formula & symmetry & case & theory & remark & result & observed \\
\hline
GeSb$_{2}$Te$_{4}$ & R3m, No. 160 & sodium-on-antimony substitution (NaSb) (site 2 of 2), 1/8 substitution & CAM-B3LYP & - & calculated widest gap near the Fermi level 0.728 eV; calculated gap between filled and empty levels 0.000 eV & - \\
Zn$_{2}$Cd$_{2}$SeTe$_{3}$ & P$\bar{4}$m2, No. 115 & bromine-on-tellurium substitution (BrTe) (next to 4 Cd), 1/12 substitution & r²SCAN+D4 & - & calculated widest gap near the Fermi level 1.086 eV; calculated gap between filled and empty levels 0.000 eV & - \\
TiHfGe$_{2}$O$_{8}$ & Imm2, No. 44 & neutral germanium vacancy (VGe) (site 1 of 2), 24-atom supercell & r²SCAN & doubtful & calculated widest gap near the Fermi level 1.169 eV & - \\
RbHS & P2$_{1}$/m, No. 11 & neutral hydrogen vacancy (VH), 36-atom supercell & B1WC & - & calculated widest gap near the Fermi level 2.659 eV; calculated gap between filled and empty levels 1.581 eV; net spin moment of the cell 1 μB & - \\
clinopyroxene CaZnGe2O6 & C2/c & - & HSE & - & calculated widest gap near the Fermi level 4.546 eV; calculated gap between filled and empty levels 4.546 eV & - \\
ZrHf$_{3}$O$_{8}$ & I$\bar{4}$2m, No. 121 & scandium-on-zirconium substitution (ScZr), 1/5 substitution & GGA-PBEsol & - & calculated widest gap near the Fermi level 4.413 eV; calculated gap between filled and empty levels 0.000 eV & - \\
Mg$_{5}$CaAs$_{4}$ & P$\bar{3}$m1, No. 164 & indium-on-magnesium substitution (InMg) (site 1 of 3), 1/35 substitution & DD-RSH-CAM & doubtful & calculated widest gap near the Fermi level 0.513 eV; calculated gap between filled and empty levels 0.513 eV & - \\
zinc-blende BeS & F$\bar{4}$3m, No. 216 & bromine-on-sulfur substitution (BrS), 12.5% Br-doped & r²SCAN & - & calculated widest gap near the Fermi level 2.318 eV; calculated gap between filled and empty levels 0.000 eV & undoped BeS (F-43m): band gap 5.5 eV \\
GaZn$_{2}$AgSe$_{4}$ & I$\bar{4}$2m, No. 121 & chlorine-on-selenium substitution (ClSe), 1/16 substitution & r²SCAN+D4 & - & calculated widest gap near the Fermi level 1.018 eV; calculated gap between filled and empty levels 0.000 eV & - \\
tetragonal GeO$_{2}$ & - & - & B3PW91 & - & calculated widest gap near the Fermi level 3.937 eV; calculated gap between filled and empty levels 3.937 eV & band gap 4.68 eV (rutile) \\
SiO$_{2}$ & Ibam, No. 72 & cadmium-on-silicon substitution (CdSi) (site 2 of 2), 8.33% Cd-doped & GGA-PBEsol & - & calculated widest gap near the Fermi level 4.533 eV; calculated gap between filled and empty levels 0.099 eV & undoped SiO2 (phase not stated): band gap 9.0 eV (indirect) \\
beta-KSiH$_{3}$ & - & neutral native hydrogen interstitial (H$_{i}$), 40-atom supercell & evGW0@r²SCAN & - & calculated widest gap near the Fermi level 2.129 eV; calculated gap between filled and empty levels 2.129 eV & - \\
MoGe$_{5}$N$_{8}$ & Pm, No. 6 & intermediate pair & HSE & doubtful: the moment doesn't fit the electron count, so bands are partly filled on this k-mesh & calculated widest gap near the Fermi level 0.746 eV; calculated gap between filled and empty levels 0.000 eV; net spin moment of the cell 2.5 μB; largest spin moment on one atom 2.229 μB & - \\
InAgGeO$_{4}$ & I$\bar{4}$, No. 82 & neutral germanium vacancy (VGe), 28-atom supercell & HSE & doubtful: a hybrid seldom loses a moment, so this one has probably kept a false state from its start & calculated widest gap near the Fermi level 0.833 eV; calculated gap between filled and empty levels 0.000 eV; net spin moment of the cell 0.000 μB; largest spin moment on one atom 0.000 μB & - \\
Cs3RbAg2P2 & Pm & neutral P vacancy (9-fold site), 32-atom cell & BLYP & - & calculated widest gap near the Fermi level 0.916 eV; calculated gap between filled and empty levels 0.000 eV & - \\
Ag$_{4}$TeO$_{4}$S & P2$_{1}$3, No. 198 & arsenic-on-oxygen substitution (AsO) (site 2 of 2), 1/16 substitution & HSE & - & calculated widest gap near the Fermi level 0.369 eV; calculated gap between filled and empty levels 0.000 eV & - \\